Simulation summary

## gas-phase dissociative ionization e⁻ + SeCl(OSiMe3) → Se(OSiMe3)⁺ + Cl + 2 e⁻
ωB97M-V//ωB97X-D3(BJ) results
remark: not checked against measurements
0 K thermochemical limit for the reaction: 10.69 eV

## gas-phase dissociative ionization e⁻ + Si(OMe)3(dmp) → Si(OMe)2(dmp)⁺ + OCH3 + 2 e⁻, dmp: 3-dimethylaminopropyl
ωB97M-V//ωB97X-D3(BJ) results
remark: not checked against measurements
0 K thermochemical limit for the reaction: 8.65 eV

## gas-phase ion-pair formation e⁻ + Si(NH2)(NMe2)2 → Si(NH2)(NMe2)⁺ + NMe2⁻ + e⁻
CCSD(T)//ωB97X-D3(BJ) results
remark: not checked against measurements
0 K thermochemical limit for the reaction: 9.29 eV

## the gas-phase dissociative electron attachment e⁻ + ScCl2(NEt2) → ScCl2⁻ + NEt2
CCSD(T)//ωB97X-D3(BJ) results
remark: not checked against measurements; spin-contaminated
0 K thermochemical limit for the reaction: 2.63 eV

## gas-phase dissociative ionization e⁻ + Hf(iPr)(NMe2)3 → Hf(iPr)(NMe2)2⁺ (rearranged) + NMe2 + 2 e⁻
B2GP-PLYP-D3(BJ)//ωB97X-D3(BJ) results
remark: not checked against measurements
0 K thermochemical limit for the reaction: 9.56 eV

## the gas-phase dissociative ionization e⁻ + Ru(NH2)(hfac)(CO)2 → Ru(hfac)(CO)2⁺ + NH2 + 2 e⁻, hfac: hexafluoroacetylacetonato
r2SCAN-D4//ωB97X-D3(BJ) results
remark: not checked against measurements
0 K thermochemical limit for the reaction: 10.68 eV

## gas-phase dissociative ionization e⁻ + PtHMe(cod) → PtMe(cod)⁺ + H + 2 e⁻, cod: 1,5-cyclooctadiene
B2GP-PLYP-D3(BJ)//ωB97X-D3(BJ) results
remark: not checked against measurements
0 K thermochemical limit for the reaction: 9.30 eV

## gas-phase dissociative electron attachment e⁻ + Ta(NEt)Cl3 → TaCl3⁻ + NEt
CCSD(T)//ωB97X-D3(BJ) results
remark: not checked against measurements; a ground state's spin is unsure
0 K thermochemical limit for the reaction: 5.00 eV

## the gas-phase dissociative ionization e⁻ + TaF4(SMe) → TaF4 + SMe⁺ (rearranged) + 2 e⁻
ωB97M-V//ωB97X-D3(BJ) results
remark: not checked against measurements
0 K thermochemical limit for the reaction: 11.07 eV

## gas-phase ion-pair formation e⁻ + CoCp(PMe3) → Co(PMe3)⁺ + Cp⁻ + e⁻
r2SCAN-D4//ωB97X-D3(BJ) results
remark: not checked against measurements
0 K thermochemical limit for the reaction: 7.72 eV

## gas-phase dissociative ionization e⁻ + PtMe2(PMe3) → PtMe(PMe3) + CH3⁺ + 2 e⁻
B2GP-PLYP-D3(BJ)//ωB97X-D3(BJ) results
remark: not checked against measurements
0 K thermochemical limit for the reaction: 12.35 eV

## gas-phase dissociative electron attachment e⁻ + Nb(SiMe3)F4 → NbF4 + SiMe3⁻
r2SCAN-D4//ωB97X-D3(BJ) results
remark: not checked against measurements
0 K thermochemical limit for the reaction: 1.32 eV

## gas-phase ion-pair formation e⁻ + MoO2H(iPr-amd) → MoO2H⁻ + iPr-amd⁺ (rearranged) + e⁻, iPr-amd: N,N'-diisopropylacetamidinato
r2SCAN-D4//ωB97X-D3(BJ) results
remark: not checked against measurements
0 K thermochemical limit for the reaction: 8.06 eV

## gas-phase dissociative ionization e⁻ + Ru(CO)4(py) → Ru(CO)3(py)⁺ + CO + 2 e⁻, py: pyridine
B2GP-PLYP-D3(BJ)//ωB97X-D3(BJ) results
remark: not checked against measurements
0 K thermochemical limit for the reaction: 7.99 eV

## gas-phase ion-pair formation e⁻ + La(NH2)(NMe2)2 → La(NH2)(NMe2)⁺ + NMe2⁻ + e⁻
ωB97M-V//ωB97X-D3(BJ) results
remark: not checked against measurements
0 K thermochemical limit for the reaction: 7.67 eV

## gas-phase ion-pair formation e⁻ + TiCl3(SMe) → TiCl3⁻ + SMe⁺ (rearranged) + e⁻
PBE0-D3(BJ)//ωB97X-D3(BJ) results
remark: not checked against measurements
0 K thermochemical limit for the reaction: 8.59 eV

## the gas-phase dissociative ionization e⁻ + SnMe3(NMe2) → SnMe3 + NMe2⁺ (rearranged) + 2 e⁻
CCSD(T)//ωB97X-D3(BJ) results
remark: not checked against measurements
0 K thermochemical limit for the reaction: 8.56 eV

## gas-phase dissociative ionization e⁻ + Se(NEt2)(OH) → Se(NEt2)⁺ + OH + 2 e⁻
ωB97M-V//ωB97X-D3(BJ) results
remark: not checked against measurements
0 K thermochemical limit for the reaction: 10.07 eV

## gas-phase dissociative ionization e⁻ + V(OMe)3 → V(OMe)2 + OCH3⁺ (rearranged) + 2 e⁻
CCSD(T)//ωB97X-D3(BJ) results
remark: not checked against measurements
0 K thermochemical limit for the reaction: 10.69 eV

## the gas-phase ion-pair formation e⁻ + AsMe2(SiMe3) → AsMe(SiMe3)⁺ (rearranged) + CH3⁻ + e⁻
CCSD(T)//ωB97X-D3(BJ) results
remark: not checked against measurements
0 K thermochemical limit for the reaction: 9.93 eV

## gas-phase dissociative ionization e⁻ + WCl5(OtBu) → WCl4(OtBu)⁺ + Cl + 2 e⁻
r2SCAN-D4//ωB97X-D3(BJ) results
remark: not checked against measurements
0 K thermochemical limit for the reaction: 10.11 eV

## the gas-phase dissociative electron attachment e⁻ + Ge(iPr)Cl3 → Ge(iPr)Cl2 + Cl⁻
CCSD(T)//ωB97X-D3(BJ) results
remark: not checked against measurements
0 K thermochemical limit for the reaction: 0.53 eV

## gas-phase ion-pair formation e⁻ + Nb(NtBu)F → NbF⁻ + NtBu⁺ (rearranged) + e⁻
CCSD(T)//ωB97X-D3(BJ) results
remark: not checked against measurements; some of this molecule's thresholds have a large triples correction; a ground state's spin is unsure
0 K thermochemical limit for the reaction: 10.75 eV

## gas-phase dissociative electron attachment e⁻ + SbCl2(OiPr) → SbCl(OiPr) + Cl⁻
B2GP-PLYP-D3(BJ)//ωB97X-D3(BJ) results
remark: not checked against measurements
0 K thermochemical limit for the reaction: 0.02 eV

## gas-phase dissociative electron attachment e⁻ + GaCl2(NEtMe) → GaCl(NEtMe)⁻ + Cl
CCSD(T)//ωB97X-D3(BJ) results
remark: not checked against measurements
0 K thermochemical limit for the reaction: 2.01 eV

## the gas-phase dissociative ionization e⁻ + MgCp(vinyl) → Mg(vinyl) + Cp⁺ + 2 e⁻
CCSD(T)//ωB97X-D3(BJ) results
remark: not checked against measurements
0 K thermochemical limit for the reaction: 12.13 eV

## gas-phase dissociative electron attachment e⁻ + Te(NH2)(NEt2) → Te(NH2) + NEt2⁻
B2GP-PLYP-D3(BJ)//ωB97X-D3(BJ) results
remark: not checked against measurements
0 K thermochemical limit for the reaction: 1.17 eV

## gas-phase dissociative ionization e⁻ + Nb(tBu)F4 → Nb(tBu)F3 + F⁺ + 2 e⁻
PBE0-D3(BJ)//ωB97X-D3(BJ) results
remark: not checked against measurements
0 K thermochemical limit for the reaction: 22.63 eV

## the gas-phase dissociative ionization e⁻ + SiMe3(CF3) → SiMe3 + CF3⁺ + 2 e⁻
CCSD(T)//ωB97X-D3(BJ) results
remark: not checked against measurements
0 K thermochemical limit for the reaction: 13.09 eV

## gas-phase dissociative electron attachment e⁻ + P(NH2)(OtBu)2 → P(NH2)(OtBu) + OtBu⁻
r2SCAN-D4//ωB97X-D3(BJ) results
remark: not checked against measurements
0 K thermochemical limit for the reaction: 1.89 eV

## gas-phase dissociative ionization e⁻ + SnH3(NEt2) → SnH3 + NEt2⁺ (rearranged) + 2 e⁻
CCSD(T)//ωB97X-D3(BJ) results
remark: not checked against measurements
0 K thermochemical limit for the reaction: 7.74 eV

## gas-phase dissociative ionization e⁻ + BMe2(hfac) → BMe2 + hfac⁺ (rearranged) + 2 e⁻, hfac: hexafluoroacetylacetonato
PBE0-D3(BJ)//ωB97X-D3(BJ) results
remark: not checked against measurements
0 K thermochemical limit for the reaction: 15.56 eV